First-principles data

We ran DFT (PBEsol) on the band of the symmetric N-C stretch of CH3 bonded to N (3 modes per cell) at the reacting site after the step O-H* + Hf(NMe2)4 → O-Hf(NMe2)3* + HNMe2 on Ge(100)-2×1 saturated with one OH and one H per dimer (OH groups aligned on one side of the row) (1.3 nm² surface cell) (remark: another conformer than in r2SCAN+rVV10; the product may have lower forms) and found that its intensity-weighted band center in the harmonic approximation is 953 1/cm. When an O atom (bonded to 2 In and 2 Ga; 2.14 Å from the defect) at an O vacancy (charge +2; the missing O was bonded to 1 In, 1 Ga and 2 Zn; nearest metals Ga at 1.9 Å, Zn at 2.3 Å, Zn at 2.3 Å, In at 2.8 Å and Zn at 3.4 Å) in amorphous multicomponent oxide with In, Ga and Zn cations in a mole ratio of 1:3:2 is calculated with r2SCAN meta-GGA (remark: not checked against measurements; a learned potential made the glass; without the cell's charged background, about 0.2 eV higher per unit of positive charge; with the core hole its sign may differ), the initial-state chemical shift of the O 1s binding energy from its mean in the defect-free film is 0.48 eV and the initial-state oxygen 1s core-electron binding energy minus that of the same atom without the defect is 0.07 eV.